| crystal | system | functional | remark | shortest C-Ta bond length between adsorbate and surface [Å] | shortest Ni-Ta bond length between adsorbate and surface [Å] | shortest Ni-N bond length between adsorbate and surface [Å] | largest adsorption-induced change in Ni-C bond length [Å] | largest change in C-C bond length on adsorption [Å] |
|---|---|---|---|---|---|---|---|---|
| NiCp2 adsorbed on bare cubic TaN(100), distorted | coverage 0.65 per nm², intact | r2SCAN+rVV10 | partly dissociated, with a bond stretched by over 18%; the thin slab distorts; the surface is metastable, as it has a lower form | 2.52 | 2.60 | 1.90 | 1.667 | 0.039 |